First-principles data

DFT (r2SCAN) gives a Cl dopant on an O site (next to 1 H and 1 Se) in KHSeO3 in P-1 (1-in-12 replacement) a net magnetic moment of the simulation cell (spin only) of 1 Bohr magnetons and a highest spin moment of any atom of 0.247 Bohr magnetons.

DFT-PBEsol gives Ru3Rh5 in Pmm2 an average volume per atom of 13 Å³/atom.

r2SCAN+SOC gives a neutral Pd monovacancy (next to 7 Ga, 1 Hf and 6 Pd) in Ga2Pd3Hf in P-3m1 (36-site supercell, all Δμ = 0 relative to the elemental phases) an E_f of 1.3 eV.

DFT-PBEsol gives a (100) slab of Sc4SiPS2 (thickness ≈ 10 Å, Al substituted for the outermost Sc) a ⟨dNN⟩ of 2.490 Å, an out-of-plane distance between the outermost atoms of 8.583 Å and a shortest interatomic distance between a substituted site and the remainder of the film of 2.382 Å.

r2SCAN+D3(BJ) gives a Cd dopant on a B site in CaB2N4H16 in C2/m (1-in-6 replacement) a net magnetic moment of the simulation cell (spin only) of 1 Bohr magnetons and a highest spin moment of any atom of 0.296 Bohr magnetons.

MACE-MPA-0 (machine-learned potential) predicts that Hf substituting for Fe in L12 Ni3Fe in Pm-3m (1 in 8) has a substitutional energy of -1.0 eV.

DFT (r2SCAN) gives a Ge dopant on a Si site in Zr3SiN in Cmcm (1-in-6 replacement) a lattice parameter a of 3.472 Å, a lattice parameter b of 11.14 Å, a c of 8.611 Å, a mean dopant-site bond length (CN = 8) of 2.815 Å and a relative change in volume per atom of 0.277 %.

DFT (r2SCAN) gives Zr5Hf3C4S2O2 in Pm a mean bond length at the Zr site for 3-fold coordination of 2.292 Å and a mean bond length at the Hf site for 3-fold coordination of 2.264 Å.